Simulation summary

## fourfold-coordinated vacancy in polar HfO₂ at Δμ(O) = −2 eV
VASP (PBEsol, Makov-Payne) results
structural relaxation energy associated with the first electron: 1.15 eV
E_b: 0.000 eV